First-principles data

crystal & space group & system & theory & remark & result \\
\hline
Ba$_6$Ge$_2$O & P2$_1$/c & H interstitial (H$_{\mathrm{i}}$) & a hydrogen-like model (on r²SCAN's band mass) & a hydrogen-like estimate & HSE06 donor ionization energy 0.01 eV; HSE06-calculated depth ΔE of the deepest defect level from the closer of E$_c$ and E$_v$ 0.01 eV \\
Ge$_3$F$_8$ & P2$_1$/c & substitutional vanadium on the Ge site & the study of a defect in HSE06 (with r²SCAN+rVV10's lattice and size correction) & - & HSE06 donor ionization energy 5.34 eV; HSE06 defect acceptor level above the VBM 2.19 eV; HSE06-calculated depth ΔE of the deepest defect level from the closer of E$_c$ and E$_v$ 2.19 eV \\
Ag$_2$CdSnSe$_2$S$_2$ & C2 & H interstitial (H$_{\mathrm{i}}$) & a hydrogen-like model (on r²SCAN+rVV10's band mass) & a hydrogen-like estimate & HSE06 donor ionization energy 0.01 eV; HSE06-calculated depth ΔE of the deepest defect level from the closer of E$_c$ and E$_v$ 0.01 eV \\
BeZnSi2As4 & I-4 & Ta on Si's site & the study of a defect in HSE06 (with r²SCAN's lattice and size correction) & - & HSE06 donor ionization energy 1.16 eV; HSE06 defect acceptor level above the VBM 1.33 eV; HSE06-calculated depth ΔE of the deepest defect level from the closer of E$_c$ and E$_v$ 0.60 eV \\
Hg2CdTeSe2 & Cmc21 & Hg vacancy & the study of a defect in HSE06 (with r²SCAN+rVV10's lattice and size correction) & - & HSE06 donor ionization energy 0.25 eV; HSE06 defect acceptor level above the VBM 0.46 eV; HSE06-calculated depth ΔE of the deepest defect level from the closer of E$_c$ and E$_v$ 0.20 eV \\
Bi2O2(SO4) & C2/c & Fe on Bi's site & the study of a defect in HSE06 (with r²SCAN's lattice and size correction) & - & HSE06 donor ionization energy 3.72 eV; HSE06 defect acceptor level above the VBM 1.79 eV; HSE06-calculated depth ΔE of the deepest defect level from the closer of E$_c$ and E$_v$ 1.79 eV \\
BiInS$_3$ & P2$_1$/m & substitutional Ru on the Bi site (Ru$_{\mathrm{Bi}}$) & the study of a defect in HSE06 (with r²SCAN+rVV10's lattice and size correction) & - & HSE06 donor ionization energy 1.49 eV; HSE06 defect acceptor level above the VBM 1.15 eV; HSE06-calculated depth ΔE of the deepest defect level from the closer of E$_c$ and E$_v$ 0.85 eV \\
CdGaSbTe & R3m & Zn interstitial (Zn$_{\mathrm{i}}$) & a hydrogen-like model (on r²SCAN+rVV10's band mass) & a hydrogen-like estimate & HSE06 donor ionization energy 0.00 eV; HSE06-calculated depth ΔE of the deepest defect level from the closer of E$_c$ and E$_v$ 0.02 eV \\
SiTeS & P2$_1$/c & Rh interstitial (Rh$_{\mathrm{i}}$) & the study of a defect in HSE06 (with r²SCAN+rVV10's lattice and size correction) & - & HSE06 donor ionization energy 1.91 eV; HSE06 defect acceptor level above the VBM 1.37 eV; HSE06-calculated depth ΔE of the deepest defect level from the closer of E$_c$ and E$_v$ 1.34 eV \\
Mg$_2$CdZnSe$_4$ & I-42m & substitutional W on the Mg site (W$_{\mathrm{Mg}}$) & the study of a defect in HSE06 (with r²SCAN+rVV10's lattice and size correction) & - & HSE06 donor ionization energy 0.27 eV; HSE06-calculated depth ΔE of the deepest defect level from the closer of E$_c$ and E$_v$ 1.16 eV \\
calcium-ferrite-type CaGa$_2$O$_4$ & - & Ga-site vacancy (V$_{\mathrm{Ga}}$) & the study of a defect in HSE06 (with r²SCAN's lattice and size correction) & - & HSE06 donor ionization energy 3.54 eV; HSE06 defect acceptor level above the VBM 1.55 eV; HSE06-calculated depth ΔE of the deepest defect level from the closer of E$_c$ and E$_v$ 2.05 eV \\
GaAs (gallium monoarsenide) & - & substitutional Si on the Ga site (Si$_{\mathrm{Ga}}$) & a hydrogen-like model (on r²SCAN's band mass) & a hydrogen-like estimate & HSE06 donor ionization energy 0.01 eV; HSE06-calculated depth ΔE of the deepest defect level from the closer of E$_c$ and E$_v$ 0.01 eV \\